Calculated properties

Si(111) with a full monolayer of H, one bound to each top Si atom, surface Si atom (bonded to 3 Si, and to C of the adsorbate; 0.1 Å above the adsorbate-free surface's top heavy atom) beside reacted C2H4 (turned into C2H5 (with H from the slab, on Si)), θ = 0.87 nm⁻² by PBEsol ΔSCF on r2SCAN+rVV10 geometries (remark: other products may be lower) → core-level Si 2p3/2 binding energy (from the vacuum level of the adsorbate-free surface, calibrated to one measured line) 104.22 eV, core-level Si 2p3/2 binding-energy shift (relative to the substrate's own line) 0.09 eV